First-principles data

With HSE06+D3, we obtain for α-BeCl2 in Ibam a calculated energy gap of 7.9 eV.
With r2SCAN+D4, we obtain for Tm(OH)2Cl in Pnma, No. 62 a maximum over directions of the lattice thermal conductivity (LTC) at 300 K using r²SCAN with a dispersion correction of 8.6 W/m·K.
With DD-r2SCANH with spin-orbit coupling, we obtain for orthorhombic perovskite LaScO3 an energy by which the lowest direct gap exceeds the band gap with the DD-r2SCANH functional of 0.00 eV.
Calculations on GaSe3 in P-1 (temperature: 300) with r2SCAN+rVV10 yield a c-axis phonon thermal conductivity κph at T = 300 K (Boltzmann transport equation, r²SCAN meta-GGA) of 0.45 W/m·K.
Calculations on 2H-CuAlO2 in P6_3/mmc, No. 194 (temperature: 300, grain: 20) with r2SCAN+U yield a maximum directional κL at 300 K from the r2SCAN+U phonon Boltzmann transport equation of 81.46 W/m·K, a κl,avg (300 K, isotopically pure, BTE, r²SCAN+U) of 64.97 W/m·K, a 4-phonon to total scattering rate ratio τ_4ph⁻¹/τ_tot⁻¹ for heat-carrying modes (phonon BTE, r2SCAN+U, 300 K) of 6.9 %, a phonon mean free path at 50% cumulative lattice thermal conductivity at 300 K (BTE, r2SCAN+U) of 76.9 nm, a κL along a at 300 K (BTE, r2SCAN+U) of 55.01 W/m·K and a b-axis κL at 300 K from the phonon BTE with r2SCAN+U of 55.01 W/m·K. Measurements on CuAlO2 (delafossite, R-3m) find a thermal conductivity of 3.5 W/(m K) (298 K, bulk material).
With HSE, we obtain for Zn2BiSb3 in P21/c a calculated energy gap of 0.6 eV.
With GGA-PBEsol, we obtain for Zr2CH2 in P-3m1, No. 164 a resistivity ρ at 300 K of 7 uOhm cm.
With r2SCAN+U, we obtain for Sr3WO6 in C2/c, No. 15 a volume per atom of 14 Å³/atom.